First-principles data

gaseous YCp2(CF3)
functional: PBE0-D3(BJ)
r_min(Y–C), centre to ligand: 2.413 Å
longest yttrium-carbon distance from centre to ligand: 2.622 Å
IAO net atomic charge on the central yttrium atom: 1.23 e
QTAIM charge on the central Y: 2.00 e

YOsB2 [Pnma], r2SCAN structure, axes b < a < c
functional: r²SCAN
product of bulk resistivity and electron mean free path for current along a, with constant mean free path: 27.1 ×10⁻¹⁶ Ω m²
resistivity–mean free path product for transport along b, constant-λ approximation: 33.4 ×10⁻¹⁶ Ω m²
ρ₀λ product along c (constant mean free path approximation): 39.2 ×10⁻¹⁶ Ω m²
ρλ product (constant mean free path, from the direction-averaged conductivity): 32.5 ×10⁻¹⁶ Ω m²

substrate-free ultrathin HfO2 film (polar orthorhombic Pmn21 parent phase, (101) orientation, 6 cation layers), Miller indices based on a 3.4 × 5.1 × 3.8 Å unit cell, unpassivated, surfaces named according to the polarization before relaxation
functional: r²SCAN+rVV10
remark: not checked against measurements; the film left that phase as it relaxed, and what it became depends on the search
average bond length of 2-fold coordinated O at the positive polar surface: 2.02 Å
average Bader charge on O atoms bonded to 2 cations at the positively polarized surface: -1.27 e
average bond length of 3-fold coordinated O at the positive polar surface: 2.05 Å
average Bader charge on O atoms bonded to 3 cations at the positively polarized surface: -1.28 e
average bond length of 4-fold coordinated O at the positive polar surface: 2.23 Å
average Bader charge on O atoms bonded to 4 cations at the positively polarized surface: -1.36 e

surface reaction cyclo[CH(SiH3)CHCHCHCH](ads) → cyclo[CH(SiH2)CHCHCHCH](ads) + H(ads) on CoSi2(110) with mixed Co/Si termination
functional: rev-vdW-DF2
remark: not checked against measurements
ΔEr (each adsorbed species calculated separately): -0.67 eV

hydrolysis of the Si–N bond in the silicon nitride cluster model Si(NH2)2F-N(SiH3)2 by water in aqueous solution, pure water, 3 explicit water molecules added, associative alternative to the lowest pathway identified
functional: ωB97M-V/C-PCM//B3LYP-D4
remark: this method missed its lab check; ωB97M-V's Si-N barriers are far below those from measured etch rates
activation free energy at 25 °C (largest rise from the reactants or any earlier minimum): 80.7 kJ/mol

WSi2 (tungsten disilicide) [I4/mmm, No. 139], interstitial Ag (Ag_i) diffusion
functional: r²SCAN
Ag magnetic moment at the saddle point: 0.0 μ_B
transition-state relaxation volume: 30.6 Å³
closest Ag-Si contact in the saddle-point configuration: 2.18 Å
closest Ag-W contact in the saddle-point configuration: 2.50 Å

(CH3)3CNH2 on Mo(111)
functional: rev-vdW-DF2
remark: this method missed its lab check on binding energies
ΔG_ads (harmonic approximation, 200 °C, 10 Pa): -0.10 eV
ΔG_ads (harmonic approximation, 300 °C, 10 Pa): 0.15 eV
ΔG_ads (harmonic approximation, 400 °C, 10 Pa): 0.40 eV

a-InGaZnO4 (cooling rate 270 K/ps), O atom (bonded to 2 In, 1 Ga and 1 Zn; 3.37 Å from the defect) at interstitial H (charge -1; as a hydroxyl; nearest metals Zn at 2.3 Å, In at 2.5 Å, In at 2.6 Å, In at 2.7 Å and In at 2.9 Å)
functional: LAK on r²SCAN geometries
remark: such values missed their lab check; a learned potential made the glass; metals trap two of the electrons, and in HSE06 such forms are almost never as stable as charge +1
NQCC C_Q for ¹⁷O: 1.98 MHz